Computed values

compound, symmetry, functional, largest local spin magnetic moment μ_spin [Bohr magnetons], lab value
rutile NiF2, P42/mnm, DFT-r2SCAN, 1.761, "ordered moment = 2 μB (rutile, for Ni)"
ilmenite-type MnSnO3, -, mBJ, 4.533, -